- BiCuOTe (P4/nmm, No. 129): GW (G0W0 from HSE06) theoretical E$_g$^dir 0.79 eV